Relaxed structures from a DFT study of interstitial H in amorphous In-Ga-Mg oxide (In:Ga:Mg = 1:1:1)

They can include metastable forms and reference structures, such as a clean host or a free molecule. Learned potentials proposed many of the starting structures, and made any amorphous part.

A periodic cell (Ga22In22Mg22O88), relaxed in r2SCAN:
154
Lattice="12.4288 0 0 0 12.4288 0 0 0 12.4288" pbc="T T T"
O 6.765 8.816 0.015
O 9.875 9.135 0.033
O 8.261 11.466 0.336
In 1.901 0.126 0.405
O 8.432 1.716 0.393
In 6.668 4.56 0.449
O 8.381 5.646 0.435
O 5.236 6.159 0.418
Mg 6.708 0.9 0.547
Ga 1.285 4.565 0.474
Ga 9.599 0.329 0.642
O 5.705 2.794 0.656
O 2.06 6.394 0.661
O 0.204 2.762 0.776
Ga 11.443 6.921 0.817
In 1.967 8.678 0.843
Ga 8.27 9.659 0.776
Ga 11.023 3.77 0.96
O 12.343 8.513 0.974
O 3.099 1.747 1.083
O 12.083 5.25 1.248
O 4.768 9.952 1.45
In 5.372 7.934 1.587
O 5.643 0.316 2.013
O 11.112 10.895 2.073
O 2.173 4.259 2.221
O 1.154 0.3 2.312
O 10.399 0.978 2.272
O 10.396 7.031 2.348
O 9.849 3.902 2.365
O 3.25 7.94 2.376
In 8.765 5.78 2.525
Ga 2.554 6.103 2.537
In 1.156 2.402 2.649
O 6.944 4.707 2.595
O 8.436 9.286 2.551
In 10.553 9.053 2.727
Ga 5.248 11.122 2.692
In 4.062 1.285 2.906
Ga 9.493 2.3 3.132
O 7.761 1.692 3.289
Ga 6.771 3.203 3.534
O 1.129 6.762 3.501
O 6.204 7.8 3.482
Ga 10.863 12.069 3.489
O 3.674 11.672 3.6
O 3.917 5.781 3.841
O 0.727 9.603 3.857
In 1.53 11.467 3.926
O 12.383 3.317 4.045
O 5.115 2.695 4.105
O 2.582 2.028 4.242
Mg 2.187 8.32 4.196
Mg 7.42 9.263 4.249
O 6.304 10.918 4.167
In 0.158 5.279 4.439
Mg 7.671 12.382 4.374
O 9.421 11.534 4.475
O 8.631 6.179 4.584
Ga 4.866 7.243 4.62
O 12.137 0.167 4.762
In 3.46 3.973 4.8
O 10.377 8.816 4.81
O 10.014 2.27 4.897
O 3.946 8.805 5.008
Mg 4.577 10.811 5.288
O 7.273 3.553 5.371
Ga 9.853 7.175 5.439
Mg 11.865 2.154 5.517
Mg 12.3 8.698 5.477
O 1.883 4.984 5.815
Mg 7.314 5.433 5.78
O 11.588 6.532 5.75
Ga 8.685 2.528 6.048
O 5.56 6.202 5.994
O 2.154 11.523 5.961
O 7.586 0.976 6.089
Mg 2.807 1.055 6.087
O 4.693 0.276 6.226
In 5.733 2.096 6.231
O 1.565 8.161 6.174
O 7.844 9.559 6.225
In 9.705 10.428 6.308
O 3.792 2.92 6.665
In 0.211 11.865 6.773
O 1.029 1.587 6.928
O 11.623 3.672 6.898
Mg 3.098 9.13 6.884
O 11.746 9.964 6.894
Mg 1.96 6.567 7.104
O 9.523 7.232 7.239
O 4.798 10.118 7.176
In 1.247 3.703 7.313
O 10.079 12.046 7.626
O 7.728 5.101 7.68
Mg 11.213 6.226 7.712
O 9.081 2.602 7.84
Ga 5.219 6.401 7.811
O 3.644 7.361 7.818
Ga 4.964 11.796 7.846
Mg 6.728 9.635 7.921
In 8.23 0.58 8.109
O 6.216 2.333 8.277
Ga 8.178 6.755 8.325
O 6.531 7.619 8.394
Ga 10.728 3.254 8.47
O 0.989 5.541 8.498
O 6.678 11.655 8.536
Mg 4.267 3.013 8.736
Mg 12.392 9.401 8.722
O 5.198 4.832 8.797
O 0.439 11.963 8.822
Ga 6.895 3.961 8.877
O 3.676 0.012 8.992
O 2.003 9.515 9.034
Mg 1.052 1.442 9.084
O 2.284 3.153 9.066
O 11.599 7.656 9.083
O 10.566 4.959 9.193
O 11.576 1.965 9.472
Mg 10.861 12.212 9.608
In 3.51 8.269 9.752
O 8.231 9.648 9.813
Ga 2.086 4.733 10.028
O 5.288 9.333 10.005
O 8.912 0.538 10.076
Mg 12.089 6.029 10.124
O 8.468 6.936 10.131
In 1.92 11.292 10.147
O 3.113 6.267 10.271
O 11.342 10.237 10.252
In 10.022 8.534 10.371
O 7.708 3.869 10.544
Mg 6.958 8.278 10.454
Ga 4.595 0.422 10.558
O 4.455 2.209 10.615
Mg 7.771 11.431 10.572
O 1.285 0.873 11.007
Mg 8.82 2.263 11.043
In 9.372 5.234 11.027
O 0.636 4.676 11.13
Mg 11.987 1.943 11.445
O 6.082 12.15 11.384
O 10.874 6.687 11.53
O 3.502 11.695 11.585
O 10.373 3.382 11.719
O 11.054 0.138 11.944
O 3.073 4.287 11.922
O 3.573 8.36 11.929
In 5.058 10.218 11.862
Ga 3.592 6.224 12.037
Ga 4.043 2.798 12.304
O 1.283 10.559 12.282
In 11.581 10.457 12.387

A periodic cell (Ga22HIn22Mg22O88, charge +1), relaxed in r2SCAN:
155
Lattice="12.4288 0 0 0 12.4288 0 0 0 12.4288" pbc="T T T"
O 8.258 11.531 0.229
In 1.859 0.194 0.375
In 6.757 4.496 0.432
O 5.526 6.288 0.364
O 8.555 1.659 0.543
Ga 1.369 4.444 0.458
O 8.443 5.658 0.486
Mg 6.812 0.762 0.604
Ga 8.353 9.765 0.589
O 5.789 2.724 0.699
O 0.288 2.785 0.737
In 1.975 8.882 0.691
Ga 9.73 0.224 0.782
Ga 11.45 6.972 0.799
Ga 11.114 3.828 0.945
O 12.361 8.559 0.911
O 2.609 6.822 1.029
O 3.083 1.763 1.139
O 12.219 5.316 1.22
In 6.268 7.898 1.612
O 4.854 9.539 1.552
O 10.614 10.95 1.788
O 5.527 0.086 1.893
O 1.119 0.246 2.307
O 9.96 3.846 2.348
O 2.106 4.217 2.274
O 8.19 9.115 2.308
O 10.574 0.934 2.385
O 10.436 7.055 2.372
O 7.009 4.626 2.58
In 8.865 5.66 2.576
Ga 2.573 5.942 2.619
In 1.094 2.332 2.712
In 10.366 9.105 2.74
O 1.862 9.556 2.741
Ga 5.178 10.91 2.683
H 0.883 9.441 2.777
In 4.062 1.147 2.918
Ga 9.525 2.227 3.087
O 7.771 1.619 3.268
Ga 6.755 3.123 3.502
O 1.28 6.863 3.532
Ga 10.954 11.868 3.545
O 6.534 7.556 3.634
O 3.689 11.575 3.694
O 4 5.759 3.776
O 12.061 10.145 3.921
In 1.496 11.443 3.946
O 5.081 2.624 4.046
O 12.418 3.424 4.063
O 6.364 10.826 4.094
O 2.56 1.96 4.245
Mg 2.32 8.334 4.288
Mg 7.612 9.244 4.321
In 0.167 5.386 4.42
O 9.388 11.429 4.447
Mg 7.668 12.334 4.353
Ga 5.035 7.137 4.615
O 8.801 5.776 4.659
O 4.139 8.722 4.722
O 12.115 0.33 4.796
In 3.473 3.922 4.796
O 9.796 8.735 4.762
O 9.991 2.361 4.872
Mg 4.765 10.643 5.3
O 7.175 3.453 5.37
Ga 9.772 7.055 5.441
Mg 11.829 2.285 5.517
Mg 12.075 8.793 5.466
O 11.617 6.72 5.694
O 1.921 5.082 5.761
Mg 7.319 5.304 5.814
Ga 8.651 2.495 6.01
O 5.551 6.056 6.017
O 1.501 8.434 6.045
O 1.931 11.46 6.023
O 7.569 0.923 6.079
Mg 2.721 1.023 6.1
O 4.627 0.24 6.226
In 5.697 2.042 6.237
O 7.649 9.664 6.333
In 9.526 10.454 6.397
O 3.77 2.905 6.664
In 12.322 11.98 6.774
O 11.638 3.864 6.909
O 11.555 9.969 6.91
O 0.997 1.698 6.951
Mg 1.932 6.76 6.982
Mg 2.609 9.755 7.004
O 9.476 7.133 7.237
O 4.564 10.129 7.211
In 1.289 3.805 7.288
O 10.073 12.15 7.58
O 7.704 5.013 7.725
Mg 11.213 6.199 7.688
O 9.096 2.614 7.788
Ga 5.157 6.319 7.822
O 3.601 7.287 7.794
Ga 4.897 11.807 7.868
In 8.144 0.658 8.132
Mg 6.62 9.629 8.05
O 6.221 2.27 8.305
Ga 8.12 6.685 8.325
Ga 10.711 3.298 8.444
O 6.473 7.546 8.393
O 1.045 5.7 8.456
O 6.61 11.676 8.535
Mg 12.296 9.469 8.709
Mg 4.238 2.971 8.782
O 5.178 4.762 8.838
O 0.388 12.014 8.789
Ga 6.873 3.905 8.945
O 1.936 9.595 8.939
O 3.639 0.067 9.035
O 11.574 7.68 9.04
Mg 1.02 1.515 9.051
O 2.282 3.302 9.079
O 10.593 4.979 9.221
O 11.545 2.01 9.453
In 3.54 8.345 9.61
Mg 10.803 12.271 9.62
O 8.18 9.633 9.688
Ga 2.171 4.975 9.9
O 5.318 9.386 9.94
O 8.856 0.554 10.066
Mg 12.095 6.088 10.123
O 8.444 6.906 10.121
In 1.887 11.366 10.124
O 11.22 10.281 10.164
In 9.961 8.524 10.252
O 3.314 6.344 10.377
Mg 6.927 8.243 10.382
Mg 7.694 11.422 10.495
Ga 4.564 0.431 10.635
O 7.718 3.826 10.62
O 4.397 2.228 10.69
O 1.297 0.958 10.964
In 9.388 5.236 11.04
Mg 8.873 2.209 11.166
O 0.851 4.931 11.16
Mg 11.969 1.929 11.423
O 6.046 12.104 11.395
O 10.883 6.672 11.529
O 3.469 11.699 11.642
O 10.433 3.407 11.728
O 3.46 8.638 11.733
O 11.057 0.173 11.894
In 5.011 10.159 11.906
Ga 3.804 6.287 12.145
O 1.168 10.678 12.138
O 3.221 4.414 12.227
O 6.856 8.907 12.263
O 9.871 9.061 12.323
In 11.512 10.44 12.275
Ga 4.101 2.811 12.407

A periodic cell (Ga22HIn22Mg22O88, charge +1), relaxed in HSE06:
155
Lattice="12.4288 0 0 0 12.4288 0 0 0 12.4288" pbc="T T T"
O 8.245 11.521 0.243
In 1.855 0.208 0.378
Ga 1.336 4.431 0.438
O 5.538 6.276 0.383
O 8.541 1.65 0.526
In 6.766 4.496 0.462
O 8.473 5.594 0.486
Mg 6.805 0.759 0.586
Ga 8.343 9.755 0.592
O 5.791 2.741 0.662
O 0.273 2.779 0.73
In 1.963 8.888 0.686
Ga 9.708 0.219 0.779
Ga 11.428 6.975 0.771
Ga 11.096 3.821 0.922
O 12.371 8.537 0.853
O 3.099 1.762 1.133
O 2.697 6.867 1.066
O 12.185 5.314 1.176
O 4.878 9.588 1.536
In 6.229 7.921 1.605
O 10.621 10.916 1.797
O 5.55 0.129 1.918
O 2.075 4.233 2.226
O 1.145 0.282 2.318
O 10.408 7.072 2.332
O 8.176 9.125 2.319
O 10.546 0.896 2.393
O 9.978 3.821 2.351
O 7.037 4.609 2.595
In 8.894 5.631 2.57
Ga 2.573 5.934 2.618
In 1.11 2.36 2.71
In 10.332 9.1 2.747
O 1.848 9.554 2.732
Ga 5.186 10.948 2.677
H 0.87 9.47 2.782
In 4.066 1.173 2.918
Ga 9.547 2.213 3.11
O 7.795 1.624 3.295
Ga 6.774 3.117 3.529
O 1.282 6.833 3.548
O 6.478 7.586 3.615
Ga 10.957 11.848 3.554
O 3.686 11.601 3.673
O 3.983 5.732 3.794
O 12.086 10.165 3.918
In 1.501 11.451 3.932
O 5.099 2.623 4.059
O 0.012 3.425 4.076
O 6.345 10.84 4.106
O 2.58 2.001 4.241
Mg 2.284 8.335 4.287
Mg 7.564 9.25 4.317
Mg 7.673 12.332 4.362
In 0.202 5.369 4.48
O 9.387 11.414 4.452
O 8.774 5.822 4.639
Ga 5.005 7.138 4.613
O 4.096 8.712 4.728
O 12.105 0.324 4.818
In 3.503 3.923 4.838
O 9.883 8.727 4.775
O 10.005 2.374 4.888
Mg 4.724 10.653 5.285
O 7.186 3.454 5.388
Ga 9.783 7.049 5.446
Mg 11.845 2.276 5.518
Mg 12.059 8.802 5.464
O 11.618 6.689 5.712
O 1.939 5.066 5.8
Mg 7.312 5.311 5.806
Ga 8.658 2.49 6.018
O 5.548 6.073 6.014
O 1.944 11.455 5.998
O 7.577 0.924 6.085
Mg 2.735 1.032 6.095
O 1.483 8.425 6.053
O 4.626 0.244 6.234
In 5.71 2.028 6.251
O 7.681 9.639 6.318
In 9.538 10.454 6.387
O 3.802 2.904 6.671
In 12.357 11.967 6.773
O 11.658 3.828 6.917
O 11.563 9.982 6.912
O 1.029 1.694 6.963
Mg 1.935 6.763 6.997
Mg 2.609 9.742 7.002
O 9.476 7.133 7.234
O 4.564 10.125 7.19
In 1.284 3.8 7.315
O 10.054 12.126 7.589
O 7.705 5.024 7.712
Mg 11.207 6.226 7.705
O 9.101 2.602 7.792
Ga 5.163 6.332 7.821
O 3.596 7.283 7.822
Ga 4.895 11.791 7.862
Mg 6.64 9.626 8.03
In 8.156 0.642 8.131
O 6.224 2.28 8.3
Ga 8.12 6.69 8.319
Ga 10.713 3.291 8.445
O 6.481 7.555 8.379
O 1.045 5.712 8.463
O 6.614 11.669 8.513
Mg 12.295 9.473 8.713
Mg 4.249 2.994 8.78
O 5.193 4.776 8.831
O 0.392 12.003 8.786
Ga 6.883 3.91 8.929
O 1.937 9.599 8.943
O 3.642 0.026 9.04
O 11.565 7.692 9.048
Mg 1.015 1.5 9.056
O 2.297 3.333 9.083
O 10.598 4.975 9.209
O 11.548 2.003 9.45
In 3.533 8.349 9.626
Mg 10.792 12.249 9.61
O 8.185 9.634 9.69
Ga 2.176 5.007 9.897
O 5.315 9.372 9.945
O 8.846 0.544 10.063
Mg 12.083 6.093 10.122
O 8.441 6.908 10.111
In 1.877 11.355 10.143
O 11.221 10.274 10.17
In 9.957 8.526 10.257
O 3.329 6.357 10.41
Mg 6.931 8.256 10.375
Mg 7.686 11.416 10.493
Ga 4.551 0.425 10.627
O 7.738 3.824 10.589
O 4.387 2.217 10.677
O 1.283 0.949 10.967
In 9.378 5.227 11.018
Mg 8.861 2.204 11.156
O 0.862 4.969 11.155
Mg 11.947 1.9 11.418
O 6.033 12.093 11.387
O 10.853 6.67 11.507
O 3.456 11.717 11.649
O 10.425 3.393 11.71
O 3.411 8.726 11.711
O 11.038 0.156 11.903
In 4.998 10.167 11.89
O 3.209 4.4 12.223
Ga 3.815 6.228 12.17
O 1.151 10.706 12.158
O 6.851 8.896 12.266
O 9.862 9.069 12.316
In 11.506 10.436 12.278
Ga 4.101 2.806 12.389

A periodic cell (Ga22HIn22Mg22O88, charge +1), relaxed in r2SCAN:
155
Lattice="12.4288 0 0 0 12.4288 0 0 0 12.4288" pbc="T T T"
O 10.165 8.934 0.074
O 8.589 11.346 0.158
In 1.869 0.138 0.394
O 8.374 1.696 0.409
In 6.731 4.583 0.431
O 5.499 6.343 0.44
Ga 1.28 4.532 0.483
O 8.493 5.645 0.478
Mg 6.607 1.009 0.581
Ga 9.609 0.394 0.672
O 5.689 2.855 0.739
Ga 8.551 9.616 0.718
O 0.233 2.798 0.752
Ga 11.216 6.993 0.755
In 2.091 8.96 0.838
Ga 11.051 3.808 0.94
O 2.475 6.753 1.008
O 3.055 1.773 1.112
O 12.068 5.338 1.168
O 0.101 8.196 1.394
O 5.041 9.643 1.577
In 6.318 7.946 1.712
O 5.58 0.197 1.953
O 10.948 10.843 2.025
O 2.058 4.252 2.223
H 0.458 7.665 2.164
O 1.095 0.252 2.291
O 10.387 0.953 2.316
O 9.903 3.849 2.361
O 10.371 7.052 2.416
O 8.231 9.029 2.414
O 6.974 4.699 2.59
In 8.841 5.676 2.598
Ga 2.519 5.971 2.647
In 1.105 2.346 2.682
O 2.355 9.577 2.714
Ga 5.183 11.019 2.724
In 4.067 1.263 2.903
In 10.743 9.036 2.975
Ga 9.492 2.279 3.173
O 7.742 1.688 3.288
Ga 6.749 3.201 3.537
O 1.136 6.82 3.509
Ga 10.83 12.007 3.514
In 1.521 11.221 3.733
O 3.72 11.745 3.681
O 3.925 5.821 3.806
O 6.316 7.728 3.774
O 12.357 3.351 4.046
O 5.085 2.7 4.091
O 0.055 9.624 4.141
O 2.57 2.077 4.224
O 6.299 10.877 4.186
Mg 1.905 8.48 4.315
Mg 7.572 9.309 4.367
O 9.34 11.445 4.444
Mg 7.615 12.377 4.382
In 0.128 5.298 4.503
O 12.08 0.208 4.747
O 8.657 5.875 4.669
Ga 4.817 7.26 4.719
O 9.987 2.307 4.937
In 3.49 3.99 4.855
O 9.906 8.759 4.889
O 3.807 8.747 5.039
Mg 4.572 10.785 5.324
O 7.186 3.506 5.399
Mg 11.857 2.175 5.532
Ga 9.695 7.064 5.487
O 11.508 6.584 5.744
O 1.878 5.033 5.807
Mg 7.178 5.375 5.803
Mg 12.023 8.627 5.754
O 2.07 11.391 5.825
Mg 2.73 0.97 5.961
O 5.387 6.07 6.048
O 7.534 0.97 6.101
Ga 8.637 2.528 6.069
O 4.609 0.273 6.295
In 5.678 2.074 6.254
O 1.402 8.229 6.267
O 7.703 9.649 6.37
In 9.548 10.504 6.424
O 3.76 2.941 6.698
In 0.17 11.811 6.668
O 1.048 1.587 6.91
O 11.695 3.739 6.906
Mg 2.977 9.194 6.932
O 11.547 10.006 7.008
Mg 1.933 6.615 7.117
O 4.699 10.126 7.234
In 1.338 3.703 7.343
O 9.457 7.165 7.29
O 9.969 12.179 7.601
O 7.615 5.07 7.708
Mg 11.155 6.198 7.714
O 9.068 2.653 7.848
O 3.596 7.375 7.844
Ga 5.126 6.338 7.876
Ga 4.897 11.801 7.911
Mg 6.627 9.652 8.041
In 8.105 0.655 8.162
O 6.208 2.295 8.321
Ga 8.086 6.715 8.344
Ga 10.745 3.253 8.436
O 6.445 7.571 8.43
O 1.103 5.558 8.544
O 6.601 11.685 8.616
Mg 12.383 9.486 8.747
O 0.434 11.928 8.742
Mg 4.244 2.918 8.813
Ga 6.83 3.944 8.94
O 5.116 4.772 8.877
Mg 1.057 1.412 9.034
O 11.633 7.678 9.021
O 2.006 9.544 9.021
O 3.655 0.021 9.11
O 2.299 3.18 9.15
O 10.611 4.945 9.199
O 11.592 1.96 9.433
Mg 10.816 12.285 9.478
In 3.559 8.342 9.743
O 8.255 9.627 9.756
O 5.355 9.378 10.031
O 8.886 0.567 10.083
Ga 2.225 4.837 10.053
Mg 12.163 6.048 10.08
O 8.464 6.909 10.13
In 1.925 11.315 10.135
O 11.226 10.312 10.207
In 10.033 8.518 10.27
O 3.256 6.354 10.409
Mg 6.984 8.261 10.43
O 7.671 3.883 10.609
Mg 7.798 11.408 10.592
Ga 4.591 0.366 10.694
O 4.452 2.169 10.729
O 1.293 0.859 10.972
In 9.399 5.222 11.001
Mg 8.809 2.261 11.069
O 0.766 4.811 11.159
Mg 12.005 1.974 11.403
O 10.903 6.687 11.437
O 6.107 12.105 11.49
O 10.38 3.379 11.711
O 3.49 11.619 11.705
O 3.579 8.538 11.885
O 11.072 0.285 11.972
In 5.13 10.144 11.977
O 3.149 4.435 12.095
Ga 3.784 6.409 12.178
O 1.113 10.57 12.188
O 7.029 8.859 12.325
In 11.445 10.648 12.301
Ga 4.024 2.859 12.378

A periodic cell (Ga22HIn22Mg22O88, charge +1), relaxed in HSE06:
155
Lattice="12.4288 0 0 0 12.4288 0 0 0 12.4288" pbc="T T T"
O 10.172 8.948 0.076
O 8.605 11.33 0.169
In 1.871 0.147 0.392
O 8.352 1.691 0.395
Mg 6.579 1.039 0.545
Ga 1.249 4.519 0.475
In 6.713 4.615 0.481
O 8.496 5.608 0.485
O 5.484 6.356 0.47
Ga 9.581 0.399 0.678
O 5.681 2.89 0.693
Ga 11.191 6.995 0.741
Ga 8.547 9.6 0.728
O 0.213 2.796 0.752
In 2.087 8.967 0.841
Ga 11.029 3.809 0.926
O 2.495 6.769 1.041
O 3.072 1.77 1.094
O 12.036 5.339 1.145
O 0.111 8.157 1.407
O 5.048 9.702 1.55
In 6.286 7.99 1.698
O 5.604 0.255 1.962
H 0.479 7.593 2.14
O 10.986 10.816 2.062
O 2.033 4.246 2.191
O 1.121 0.274 2.294
O 10.359 0.929 2.327
O 9.911 3.84 2.369
O 10.329 7.091 2.38
O 8.134 9.03 2.399
O 6.995 4.687 2.616
In 8.856 5.668 2.604
In 1.101 2.359 2.685
Ga 2.503 5.945 2.654
O 2.363 9.569 2.708
Ga 5.208 11.067 2.701
In 4.071 1.295 2.893
In 10.887 9.006 2.99
Ga 9.507 2.276 3.192
O 7.76 1.698 3.318
O 1.126 6.786 3.531
Ga 10.819 11.999 3.527
Ga 6.763 3.198 3.571
O 3.728 11.773 3.637
O 6.266 7.729 3.747
In 1.556 11.223 3.704
O 3.897 5.785 3.825
O 5.097 2.698 4.106
O 12.377 3.352 4.067
O 2.584 2.107 4.211
O 0.133 9.62 4.171
O 6.28 10.903 4.186
Mg 1.905 8.468 4.313
Mg 7.502 9.31 4.336
Mg 7.616 12.382 4.394
O 9.332 11.453 4.455
In 0.15 5.279 4.573
O 8.651 5.93 4.659
Ga 4.805 7.233 4.708
O 12.064 0.196 4.766
In 3.503 3.982 4.888
O 10.031 8.759 4.887
O 9.997 2.316 4.951
O 3.794 8.716 5.029
Mg 4.527 10.82 5.298
O 7.201 3.511 5.419
Mg 11.867 2.161 5.54
Ga 9.712 7.088 5.488
Mg 7.194 5.384 5.8
O 11.513 6.564 5.774
Mg 12.048 8.628 5.776
O 2.104 11.43 5.772
O 1.891 5.012 5.851
Mg 2.744 1 5.952
O 5.399 6.072 6.045
O 7.531 0.973 6.109
Ga 8.643 2.514 6.078
O 4.606 0.281 6.296
In 5.688 2.067 6.266
O 1.42 8.211 6.285
O 7.739 9.604 6.322
In 9.564 10.495 6.393
In 0.235 11.789 6.647
O 3.787 2.937 6.702
O 1.071 1.589 6.916
O 11.704 3.707 6.918
Mg 3.04 9.116 6.905
O 11.569 10.026 7.005
Mg 1.932 6.604 7.147
O 4.706 10.121 7.19
O 9.454 7.185 7.284
In 1.32 3.7 7.375
O 9.907 12.133 7.616
O 7.625 5.089 7.702
Mg 11.135 6.232 7.737
O 9.07 2.637 7.853
Ga 5.146 6.343 7.87
O 3.603 7.361 7.862
Ga 4.884 11.783 7.896
Mg 6.64 9.652 7.975
In 8.09 0.638 8.171
O 6.211 2.304 8.319
Ga 8.09 6.731 8.339
Ga 10.737 3.251 8.441
O 6.455 7.589 8.406
O 1.095 5.56 8.564
O 6.59 11.666 8.579
O 0.441 11.921 8.722
Mg 4.254 2.943 8.81
Mg 12.378 9.496 8.757
Ga 6.849 3.948 8.923
O 5.139 4.782 8.868
Mg 1.043 1.399 9.034
O 11.62 7.695 9.038
O 1.987 9.531 9.074
O 3.651 12.403 9.11
O 2.307 3.197 9.155
O 10.603 4.947 9.193
O 11.586 1.953 9.432
Mg 10.796 12.263 9.443
In 3.538 8.332 9.761
O 8.27 9.638 9.758
O 5.327 9.361 10.029
O 8.874 0.565 10.086
Ga 2.218 4.848 10.069
Mg 12.141 6.05 10.084
O 8.458 6.92 10.122
In 1.911 11.31 10.144
O 11.226 10.323 10.216
In 10.029 8.532 10.278
O 3.264 6.353 10.423
Mg 6.984 8.289 10.406
O 7.695 3.883 10.574
Mg 7.813 11.401 10.617
Ga 4.575 0.354 10.681
O 4.435 2.153 10.715
O 1.274 0.839 10.973
In 9.376 5.222 10.991
Mg 8.798 2.262 11.062
O 0.756 4.834 11.161
Mg 11.979 1.951 11.403
O 10.871 6.69 11.428
O 6.095 12.101 11.476
O 10.367 3.377 11.702
O 3.475 11.62 11.703
O 3.564 8.539 11.896
O 11.058 0.285 12.007
In 5.121 10.144 11.953
O 3.129 4.437 12.085
Ga 3.774 6.415 12.194
O 1.098 10.578 12.219
O 7.022 8.869 12.302
In 11.432 10.665 12.306
Ga 4.013 2.868 12.351

A periodic cell (Ga22HIn22Mg22O88, charge +1), relaxed in r2SCAN:
155
Lattice="12.4288 0 0 0 12.4288 0 0 0 12.4288" pbc="T T T"
Ga 4.101 2.81 0.005
O 8.317 11.509 0.326
In 1.852 0.149 0.388
Ga 1.403 4.461 0.506
In 6.706 4.543 0.466
O 8.419 5.665 0.499
O 5.452 6.304 0.457
O 8.635 1.664 0.634
Ga 8.396 9.718 0.612
Mg 6.886 0.741 0.656
Ga 9.782 0.198 0.771
O 0.293 2.749 0.774
O 5.788 2.745 0.755
Ga 11.465 6.91 0.803
Ga 11.133 3.799 0.945
In 1.904 8.872 0.88
O 2.379 6.692 0.999
O 12.263 8.55 0.966
O 3.074 1.733 1.145
O 12.231 5.271 1.255
O 4.969 9.568 1.62
O 10.871 10.899 1.588
In 6.269 7.876 1.668
O 5.596 0.119 1.928
H 11.695 11.323 1.894
O 1.019 0.182 2.294
O 9.959 3.79 2.334
O 2.154 4.186 2.348
O 10.455 6.998 2.374
O 8.413 9.173 2.37
O 10.448 0.718 2.538
O 7 4.689 2.613
In 8.899 5.629 2.587
In 1.097 2.294 2.737
Ga 2.49 5.955 2.659
In 10.58 9.06 2.732
Ga 5.232 10.957 2.729
O 2.124 9.496 2.798
In 4.119 1.209 2.9
Ga 9.469 2.176 3.047
O 7.706 1.643 3.294
Ga 6.748 3.182 3.531
O 1.163 6.834 3.553
O 6.472 7.731 3.702
O 3.756 11.671 3.682
O 3.938 5.91 3.807
In 1.595 11.236 3.782
O 11.968 10.338 3.947
Ga 10.856 11.95 3.983
O 5.066 2.706 4.053
O 12.401 3.38 4.082
O 2.58 1.975 4.223
O 6.355 10.855 4.186
Mg 2.236 8.294 4.3
Mg 7.732 9.366 4.346
Mg 7.597 12.392 4.432
In 0.113 5.338 4.474
O 9.249 11.382 4.611
O 8.755 5.838 4.665
Ga 4.99 7.263 4.692
O 9.93 2.394 4.845
In 3.438 3.972 4.754
O 9.983 8.73 4.784
O 12.011 0.446 5.044
O 3.992 8.761 5.032
Mg 4.684 10.776 5.338
O 7.155 3.512 5.392
Ga 9.761 7.074 5.472
Mg 12.019 8.81 5.494
Mg 11.752 2.326 5.575
O 1.894 5.069 5.777
Mg 7.275 5.365 5.822
O 11.581 6.647 5.764
O 2.037 11.424 5.855
Mg 2.737 1 6.008
Ga 8.626 2.538 6.026
O 5.514 6.126 6.048
O 7.519 0.993 6.127
O 1.418 8.363 6.087
O 4.627 0.291 6.287
In 5.668 2.121 6.266
O 7.725 9.545 6.384
In 9.519 10.456 6.594
O 3.761 2.989 6.656
In 0.171 11.913 6.784
Mg 2.976 9.269 6.932
O 11.582 10.025 6.935
O 1.124 1.653 7.019
O 11.691 3.821 6.954
Mg 1.848 6.697 7.027
O 4.714 10.155 7.247
In 1.373 3.745 7.311
O 9.453 7.15 7.275
O 7.666 5.037 7.733
Mg 11.168 6.159 7.708
O 9.933 12.151 7.709
O 9.11 2.647 7.795
Ga 5.095 6.359 7.849
O 3.54 7.38 7.805
Ga 4.913 11.836 7.916
Mg 6.624 9.638 8.044
In 8.103 0.735 8.198
O 6.212 2.314 8.34
Ga 8.064 6.713 8.325
O 6.415 7.563 8.442
Ga 10.736 3.274 8.476
O 1.076 5.624 8.511
O 6.619 11.705 8.599
Mg 12.377 9.416 8.661
Mg 4.253 2.96 8.834
O 0.444 11.999 8.816
O 5.138 4.795 8.855
Ga 6.846 3.955 8.979
O 11.603 7.642 9.033
O 1.992 9.558 8.952
O 3.676 0.051 9.115
Mg 1.075 1.492 9.082
O 2.317 3.253 9.141
O 10.586 4.956 9.239
O 11.577 1.977 9.459
Mg 10.793 12.308 9.571
O 8.139 9.621 9.666
In 3.486 8.318 9.752
Ga 2.185 4.909 9.976
O 11.185 10.265 10.007
O 8.818 0.606 10.149
Mg 12.111 6.035 10.129
O 8.426 6.901 10.121
O 5.265 9.354 10.056
In 1.965 11.344 10.111
In 9.936 8.501 10.153
O 3.3 6.321 10.408
Mg 6.909 8.244 10.417
Mg 7.692 11.421 10.483
Ga 4.609 0.403 10.715
O 4.453 2.202 10.738
O 7.691 3.851 10.655
O 1.332 0.933 10.988
In 9.378 5.24 11.055
Mg 8.859 2.243 11.234
O 0.831 4.86 11.195
Mg 12.002 1.919 11.423
O 10.898 6.637 11.532
O 6.086 12.064 11.473
O 10.44 3.403 11.728
O 3.495 11.664 11.706
O 11.095 0.155 11.879
O 3.458 8.515 11.922
In 5.01 10.127 12.002
In 11.549 10.354 12.046
O 1.19 10.608 12.103
O 3.224 4.408 12.23
Ga 3.737 6.388 12.201
O 9.863 9.076 12.201
O 6.901 8.852 12.326
